First-principles data

formula; symmetry; system; functional; remark; result
TaTiSi4; F222; Mo incorporated on the Ti sublattice, substituted fraction x = 1/6; DFT (PBEsol); -; electronic density of states near the Fermi level (within about 0.4 eV) 0.321 states/eV per atom
AgCu3Hf2Sc2; I4mm; -; DFT (PBEsol); -; "electronic density of states near the Fermi level (within about 0.4 eV) 1.004 states/eV per atom; VRH shear modulus G 29.75 GPa; E_Hill 81.80 GPa; energy relative to the composition-weighted average of ScHfCu2 and ScHfAg2 in their P4/mmm forms 15.70 meV atom⁻¹"
ordered W0.25Mo0.75N; P-6m2; C incorporated on the N sublattice (next to 3 Mo and 3 W), substituted fraction x = 1/16; DFT (PBEsol); -; electronic density of states near the Fermi level (within about 0.4 eV) 0.391 states/eV per atom
AuPd; R-3m; +0.8% biaxial strain in the (0001) plane ({111} of the parent cubic lattice); WC; -; electronic density of states near the Fermi level (within about 0.4 eV) 0.636 states/eV per atom
Ga7AsSb6; Cm; Sn incorporated on the Sb sublattice (site 3 of 6), substituted fraction x = 1/18; DFT (PBE); doubtful; electronic density of states near the Fermi level (within about 0.4 eV) 0.100 states/eV per atom
SnSi5GeC5; Pm; -; DFT (PBEsol); -; "electronic density of states near the Fermi level (within about 0.4 eV) 0.081 states/eV per atom; VRH shear modulus G 104.9 GPa; E_Hill 258.6 GPa; ω_max(Γ) of the simulation cell 792.2 cm-1; energy relative to the composition-weighted average of SnSi5Ge6 and SnSi5C6 in their Pm forms 232.5 meV atom⁻¹"
umangite (Cu3Se2); -; -; RPBE; doubtful: the average over energy may be far from the value at the Fermi level itself, and can even change the other way; electronic density of states near the Fermi level (within about 0.4 eV) 0.556 states/eV per atom
NbScC2; R-3m; -; DFT-LDA; -; electronic density of states near the Fermi level (within about 0.4 eV) 0.176 states/eV per atom
In4NPAs2; P1; S substituting for N, 1 in 4; DFT (PBE); doubtful: the average over energy may be far from the value at the Fermi level itself, and can even change the other way; electronic density of states near the Fermi level (within about 0.4 eV) 0.092 states/eV per atom
VHfN2; P-6m2; neutral H interstitial, supercell size: 32 atoms; SCAN; -; electronic density of states near the Fermi level (within about 0.4 eV) 0.597 states/eV per atom
Zr3CN; R-3; neutral C interstitial, 30-atom cell; DFT (PBEsol); -; electronic density of states near the Fermi level (within about 0.4 eV) 0.507 states/eV per atom
ZrV2; I41/amd; under -1.2% of biaxial strain in the (001) plane; BLYP; -; electronic density of states near the Fermi level (within about 0.4 eV) 1.677 states/eV per atom
MnRuO4; Cmmm; -; r2SCAN meta-GGA; -; "electronic density of states near the Fermi level (within about 0.4 eV) 0.564 states/eV per atom; spin polarization near the Fermi level -5.35 %; maximum site-projected spin moment 2.579 Bohr magnetons"
ordered Hf0.75Zr0.25N; P4/mmm; Ta incorporated on the Zr sublattice, substituted fraction x = 1/4; DFT (PBE); -; electronic density of states near the Fermi level (within about 0.4 eV) 0.329 states/eV per atom
Ta3Hf2C5; I4/mmm; O substituting for C (next to 6 Ta), 4% O; DFT (PBEsol); -; electronic density of states near the Fermi level (within about 0.4 eV) 0.267 states/eV per atom
ε-Hf3N2; -; neutral C interstitial, supercell size: 35 atoms; DFT (PBE); -; electronic density of states near the Fermi level (within about 0.4 eV) 0.318 states/eV per atom
Ti2GaC MAX phase; P63/mmc; Zn substituting for Ga, 1 in 8; DFT (PBEsol); -; electronic density of states near the Fermi level (within about 0.4 eV) 0.434 states/eV per atom
Al2AgCo; P4/mmm; Zn incorporated on the Al sublattice, substituted fraction x = 1/16; r2SCAN meta-GGA; -; "electronic density of states near the Fermi level (within about 0.4 eV) 0.277 states/eV per atom; spin polarization near the Fermi level 10.89 %; net magnetic moment of the simulation cell (spin only) 4.853 Bohr magnetons; maximum site-projected spin moment 0.764 Bohr magnetons"
WVS4; P-6m2; neutral Cu interstitial, 24-atom cell; DFT-LDA; doubtful; electronic density of states near the Fermi level (within about 0.4 eV) 0.311 states/eV per atom
Al2Co; P-3m1; neutral vacancy on the Co sublattice, supercell size: 27 atoms; DFT (PBEsol); -; "electronic density of states near the Fermi level (within about 0.4 eV) 0.652 states/eV per atom; spin polarization near the Fermi level -15.54 %; net magnetic moment of the simulation cell (spin only) 3.558 Bohr magnetons; maximum site-projected spin moment 0.507 Bohr magnetons"
Fe7Co4Ni3; P4/mmm; -; DFT (PBEsol); -; "electronic density of states near the Fermi level (within about 0.4 eV) 1.054 states/eV per atom; spin polarization near the Fermi level -68.11 %; maximum site-projected spin moment 2.720 Bohr magnetons"
WMoAl10; P312; Cd substituting for Al (site 2 of 5), 1 in 30; PW91; -; electronic density of states near the Fermi level (within about 0.4 eV) 0.223 states/eV per atom
Ag; Fm-3m; -; TPSS; -; electronic density of states near the Fermi level (within about 0.4 eV) 0.266 states/eV per atom
InLiO; P4/mmm; Mg substituting for Li, under -1.5% of biaxial strain in the (001) plane (on the ordered crystal's own axes), 25% Mg; SCAN; -; electronic density of states near the Fermi level (within about 0.4 eV) 0.137 states/eV per atom
Fe4O3F5; Amm2; neutral vacancy on the O sublattice (site 3 of 3), supercell size: 24 atoms; LAK; -; "electronic density of states near the Fermi level (within about 0.4 eV) 0.341 states/eV per atom; spin polarization near the Fermi level -5.96 %; net magnetic moment of the simulation cell (spin only) 0.800 Bohr magnetons; maximum site-projected spin moment 3.944 Bohr magnetons"
TiZrHf2Se8; P-3m1; Bi incorporated on the Se sublattice (site 3 of 4), with 3.12% bismuth; rev-vdW-DF2; -; electronic density of states near the Fermi level (within about 0.4 eV) 0.282 states/eV per atom
ordered Hf0.5Zr0.5N; P-6m2; Se incorporated on the N sublattice, with 25% selenium; DFT-LDA; -; electronic density of states near the Fermi level (within about 0.4 eV) 0.417 states/eV per atom
CoNi3Si4; R3; Al substituting for Si (next to 1 Co, 6 Ni and 6 Si), 25% Al; DFT (PBE); doubtful: the average over energy may be far from the value at the Fermi level itself, and can even change the other way; electronic density of states near the Fermi level (within about 0.4 eV) 0.339 states/eV per atom
PtSeTe; P3m1; neutral Pt-on-Se antisite defect, supercell size: 27 atoms; SCAN; -; electronic density of states near the Fermi level (within about 0.4 eV) 0.246 states/eV per atom
In2AsSb; R-3m; -; DFT (PBE); -; electronic density of states near the Fermi level (within about 0.4 eV) 0.533 states/eV per atom
WN; P63mc; -; DFT (PBE); -; electronic density of states near the Fermi level (within about 0.4 eV) 0.682 states/eV per atom
TaMoS4; P-6m2; neutral H interstitial, supercell size: 24 atoms; vdW-DF-C09; -; electronic density of states near the Fermi level (within about 0.4 eV) 0.218 states/eV per atom